DFT results

compound  space group  method  lowest zone-centre optic mode frequency (negative when imaginary) [1/cm]
rhombohedral BeHg$_2$Zn$_2$Se$_5$  R3m  PBEsol  17.27